* monoclinic BiSbTe₃ (No. 10), Pdᵢ defect, an ordered alloy, in the growth that favours it most, with chemical potentials relative to the elements of -0.87 eV for Pd: r2SCAN+rVV10 with HSE06 band edges (remark: an unsure finite-size correction; a lower state may be missing; the defect may not keep this charge in a larger cell; not checked against measurements) formation energy with Fermi level at valence band top (charge +4) 1.93 eV, formation energy with Fermi level at valence band top (charge +3) 1.79 eV, formation energy with Fermi level at valence band top (charge +1) 1.30 eV
* rhombohedral BTO, Auᵢ defect, in the growth that favours it most, with chemical potentials relative to the elements of 0 eV for Au: r2SCAN with HSE06 band edges (remark: a lower state may be missing; not checked against measurements) formation energy with Fermi level at valence band top (charge +3) -0.26 eV, formation energy with Fermi level at valence band top (charge +2) 2.24 eV, formation energy with Fermi level at valence band top (charge +1) 4.28 eV, formation energy with Fermi level in mid gap 5.67 eV
* cubic ordered In₀.₇₅Al₀.₂₅As (No. 215), Pt_In defect, an ordered alloy, in the growth that favours it most, with chemical potentials relative to the elements of -1.24 eV for Pt and -0.45 eV for In: r2SCAN+rVV10 with HSE06 band edges (remark: not checked against measurements) formation energy with Fermi level at valence band top (charge +2) 2.37 eV, formation energy with Fermi level at valence band top (charge +1) 2.39 eV, formation energy with Fermi level at valence band top (charge 0) 2.67 eV, formation energy with Fermi level at valence band top (charge -1) 3.37 eV, formation energy with Fermi level at valence band top (charge -2) 4.71 eV, formation energy with Fermi level in mid gap 2.67 eV
* cubic ordered In₀.₂₅Al₀.₇₅P (No. 215), Ni_Al defect, an ordered alloy, in the growth that favours it most, with chemical potentials relative to the elements of -0.66 eV for Ni and -1.19 eV for Al: r2SCAN with HSE06 band edges (remark: an unsure finite-size correction; not checked against measurements) formation energy with Fermi level at valence band top (charge -3) 7.86 eV
* tetragonal ordered AlSb₀.₅As₀.₅ (No. 115), Fe_Al defect, an ordered alloy, in the growth that favours it most, with chemical potentials relative to the elements of -0.1 eV for Fe and -0.48 eV for Al: r2SCAN+rVV10 with HSE06 band edges (remark: the defect may not keep this charge in a larger cell; not checked against measurements) formation energy with Fermi level at valence band top (charge +1) 1.49 eV
* rutile GeO2 (P42/mnm), B on O's site, with the pure elements as reservoirs: HSE06 (remark: not checked against measurements) formation energy with Fermi level at valence band top (charge +3) -2.62 eV
* YAG (Y3Al5O12) (Ia-3d), Se on O's site, in the growth that favours it most, with chemical potentials relative to the elements of 0 eV for Se and -3.04 eV for O: r2SCAN with HSE06 band edges (remark: an unsure finite-size correction; not checked against measurements) formation energy with Fermi level at valence band top (charge +6) -5.01 eV, formation energy with Fermi level at valence band top (charge +5) -4.50 eV, formation energy with Fermi level at valence band top (charge +4) -4.11 eV, formation energy with Fermi level at valence band top (charge +3) -2.13 eV
* Pb2ZrTiO6 (R3m), interstitial Fe, in the growth that favours it most, with chemical potentials relative to the elements of -0.53 eV for Fe: r2SCAN with HSE06 band edges (remark: a lower state may be missing; not checked against measurements) formation energy with Fermi level at valence band top (charge +4) -5.69 eV, formation energy with Fermi level at valence band top (charge +3) -4.41 eV, formation energy with Fermi level at valence band top (charge +2) -2.37 eV, formation energy with Fermi level at valence band top (charge +1) 0.32 eV, formation energy with Fermi level at valence band top (charge 0) 3.42 eV, formation energy with Fermi level in mid gap 1.41 eV